Simulation summary

compound & symmetry & case & theory & remark & result \\
\hline
a single Mo adatom on Al(111) under 1.5% of biaxial tension & - & - & transition-state theory on RPBE with r²SCAN+rVV10's prefactor & not checked against measurements; functionals disagree on its spin; the prefactor is assumed, and may be tenfold off; only a scale, as the barrier is under 3 kT & k$_{ex}$ per path, adatom ↔ surface atom (T = 250 °C) 3.4e+11 s⁻¹; k$_{ex}$ per path, adatom ↔ surface atom (T = 400 °C) 5.7e+11 s⁻¹ \\
initially bare W(110), then modified (added H: 14.2 per nm²) & - & recoil ejection of H from the surface, kick along the outward normal to the H atom, which has 3 H-W bonds to the surface and is outermost, 0.85 nm² cell at 0 K & r²SCAN molecular dynamics & this method missed its lab check on differences between elements' cohesive energies; from the kinematics of one elastic head-on hit from behind, so not a sputtering threshold & minimum He ion energy needed to transfer the threshold recoil energy 4.99 eV; minimum Ne ion energy needed to transfer the threshold recoil energy 17.7 eV; minimum Ar ion energy needed to transfer the threshold recoil energy 33.4 eV; minimum Kr ion energy needed to transfer the threshold recoil energy 68.3 eV; minimum Xe ion energy needed to transfer the threshold recoil energy 106 eV; electron beam energy at the knock-on threshold 1.47 keV \\
pristine (0001) facet of α-phase Al$_2$O$_3$ & - & F atom (bonded to Al of the surface) of intact adsorbed SF4, coverage 0.73 per nm² & HSE06 ΔSCF on r²SCAN+rVV10 geometries & its lab check passed, but had no case like this; partly dissociated, with a bond stretched by over 18%; at best metastable, as a reacted form is lower; less sure, as electrons probably drifted into a level that the hole pulls down & F 1s core-level binding energy (CLBE, from the surface's pre-adsorption vacuum level, aligned to one measured peak) 690.80 eV \\
layered hexagonal (held flat) AlN with Y on 16.7% of the cation sites, with the dopants confined to every second basal plane & - & stress-free, Al40Y8N48 cell & r2SCAN meta-GGA & not checked against measurements & unit-cell edge length a 3.414 Å; c-axis length 4.371 Å \\
reaction Mo(CH2CHCH2)Cp(CO)2* + O* → Mo(CH2CCH2)Cp(CO)2* + OH* on Mo(321) precovered with 10.8 O per nm² & - & 1.67 nm² cell & rev-vdW-DF2 & this method missed its lab check on clean surfaces' barriers; an adsorbed state may be short-lived; it may split as it lands; the barrier may be far too high, as the path may not begin at the reactant's lowest pose & activation energy E$_a$ (reference: reactants adsorbed separately) 2.69 eV \\
polar orthorhombic hafnium dioxide & Pca2$_1$, orthorhombic & Al–H defect pair (Al$_{\mathrm{Hf}}$–H$_{\mathrm{i}}$), charge +1, spin 1/2, about C1 symmetry, nucleus: Hf with 7 O at 2.04 to 2.23 Å, 2.04 Å from the atom with the most spin & PBEsol on HSE06 geometries & a lower, rearranged state exists; the electron may be partly the host's own; the isotropic part lacks core polarization & isotropic hyperfine coupling constant of ¹⁷⁷Hf -19.8 MHz; dipolar ¹⁷⁷Hf hyperfine coupling constant T (A∥ = a$_{iso}$ + 2T) 0.28 MHz \\
reaction of Co(CH$_2$CHCH$_2$)(CO)$_3$ with H$_2$O$_2$ to form Co(OOH)(CO)$_3$ and CH$_3$CHCH$_2$ in the gas phase & - & - & transition-state theory with Eckart tunneling on PBE0-D3(BJ)//ωB97X-D3(BJ) & the same calculation in ωB97M-V missed its lab check on rates; needs a change of spin, so may be far slower; another path, which needs no crossing of spins, may set the rate & log10 of the triplet-channel high-pressure limiting rate coefficient in cm³ molecule⁻¹ s⁻¹ at 100 °C -25.5; log10 of the triplet-channel high-pressure limiting rate coefficient in cm³ molecule⁻¹ s⁻¹ at 200 °C -22.8; log10 of the triplet-channel high-pressure limiting rate coefficient in cm³ molecule⁻¹ s⁻¹ at 300 °C -20.9; log10 of the triplet-channel high-pressure limiting rate coefficient in cm³ molecule⁻¹ s⁻¹ at 400 °C -19.6 \\
intermediate in the aqueous cleavage of the Ge-Ge bond of GeH-Ge at a corner of a ten-atom cage cut from germanium and capped with H, as on a (111) face (a cluster model of germanium) by HF2⁻ & - & 3 further explicit waters, etchant at 1 mol/L, direct path with no adduct; at this point: with the bond broken and a new group on the center & ωB97M-V/SMD//B3LYP-D4 & - & Ge–Ge(leaving group) Wiberg bond index 0.06; partial charge on the central Ge from IAO population analysis 0.57 e; leaving-germanium IAO charge -0.30 e; Ge–F Wiberg index for the newly created bond 0.51 \\
amorphous 2:1:3 indium-gallium-zinc oxide & - & O atom (neighbours Zn at 2.06 Å (which has 6 O), In at 2.10 Å (5 O), Zn at 2.11 Å (5 O), In at 2.37 Å (6 O)), defect-free, quenched sample 2, 1 eV broadening, energy scale calibrated to ZnO's measured peak & r²SCAN with half a core hole & not checked against measurements; a learned potential made the glass & peak absorption cross section at the oxygen K edge (1st peak out of 2) 0.94 Mb; absolute height of the 2nd of 2 peaks in the oxygen K-edge absorption spectrum 0.83 Mb \\
a regular As-As bond with added H and OH near the interface of Al2O3 on As-terminated In0.5Ga0.5As(001) & - & 1.2 Å into the In0.5Ga0.5As from interface 1, the upper As-terminated (001) face of In0.5Ga0.5As against Al2O3 & r2SCAN meta-GGA & one site in one model; this method missed its lab check & O–H separation at charge state 0 0.969 Å; harmonic O-H bond-stretching frequency, q = 0 3558 1/cm; anharmonic O-H stretch LVM frequency, charge state 0 3299 1/cm; harmonic O–D stretching frequency, charge state 0 2590 1/cm; anharmonic ν(O-D), q = 0 2453 1/cm \\
Si(110), with one H on each top Si atom & - & etch step H2O2(g) → H2O (near the surface, with no covalent bond to it) + O (on the site's own Si and its neighbour Si), with the surface's Si-Si parted (the first reaction of H2O2 near the Si-Si back bond of (*Si)(*SiH)2SiF), 1.25 nm² cell & rev-vdW-DF2//r²SCAN+rVV10 & r2SCAN+rVV10 missed its lab check on barriers; a structure isn't fully relaxed; another bond may react more easily & reaction barrier measured from the adsorbed initial state 0.46 eV; ΔE$_{TS}$ vs. isolated reactants 0.19 eV; backward activation energy E$_a$,b 4.94 eV; ΔE‡_overall (maximum of E$_j$ − E$_i$ with state j after state i) 0.46 eV \\
baddeleyite (zirconium oxide) & - & Se dopant on an O site (SeO), on the O site with 4 Zr neighbours at a mean 2.21 Å, net spin 0 μB at charge +4 and 1 μB at charge +3, in a metastable form at charge +3 & DD-r²SCAN & it has rearranged away from the named sites; one charge is never the lowest (negative U); such values missed their lab check & PL FWHM (0 K, electron capture, initial charge +4) 0.55 eV \\
unsupported ultrathin film of rutile-phase GeO$_2$ (P42/mnm) consisting of 10 cation planes parallel to (001) & - & 2×2 cell, with 4 HF taken up on each face per 78 Å² cell & PBEsol on r²SCAN+rVV10 geometries & not checked against measurements & γ$_{surf}$ (mean of both faces, relative to the crystal and free HF at 0 K) 0.4 J/m2; energy relative to bulk rutile (P42/mnm) and isolated HF at 0 K 91.2 meV per cation; ΔE per adsorbed HF with respect to the clean film (negative when adsorption is favored) -2.153 eV \\
α-cristobalite SiO$_2$ (101) with silanol number α$_{OH}$ = 4.9 nm⁻² (single silanols) & - & Si atom (in C5H14OSbSeSi; bonded to 3 C and Se) of the adsorbed product of the step O-Sb(OEt)2* + Se(SiMe3)2 → O-Sb(OEt)(Se(SiMe3))* + SiMe3(OEt) (earlier: Sb(OEt)3 binds at O-H and loses OEt as EtOH), coverage 0.61 per nm² & PBEsol ΔSCF on r²SCAN+rVV10 geometries & its lab check passed, but had no case like this; the product may have lower forms; less sure, as electrons probably drifted into a level that the hole pulls down & Si 2p3/2 core-level binding energy (CLBE, from the surface's pre-adsorption vacuum level, aligned to one measured peak) 106.05 eV; binding energy offset of the silicon 2p3/2 photoemission peak from the substrate's own peak -2.35 eV \\
CuInP2S6-type monolayer of CuGaP2Se6 at the transition state of uniform reversal with its dipole like the polar form's & - & the polar form is taken with its dipole pointing up, in an applied vertical field D/ε0, positive upward, atoms held fixed & r²SCAN+rVV10 & not checked against measurements & energy relative to its polar form at -2 V/nm 75.98 meV per 10-atom cell; energy relative to its polar form at -1 V/nm 82.67 meV per 10-atom cell; energy relative to its polar form at -0.4 V/nm 86.74 meV per 10-atom cell; energy relative to its polar form at 0 V/nm 89.49 meV per 10-atom cell; energy relative to its polar form at 0.4 V/nm 92.26 meV per 10-atom cell; energy relative to its polar form at 1 V/nm 96.46 meV per 10-atom cell \\
amorphous 2:1:1 indium-gallium-zinc oxide & - & O atom (neighbours Ga at 1.86 Å (which has 4 O), Ga at 1.98 Å (5 O), In at 2.19 Å (6 O)), defect-free, quenched sample 6, 1 eV broadening, energy scale calibrated to ZnO's measured peak & r²SCAN with a full core hole & not checked against measurements; a learned potential made the glass & peak absorption cross section at the oxygen K edge (1st peak out of 3) 1.32 Mb; absolute height of the 2nd of 3 peaks in the oxygen K-edge absorption spectrum 0.63 Mb; σ$_{abs}$ at the 3rd of 3 O K-edge peaks 0.45 Mb \\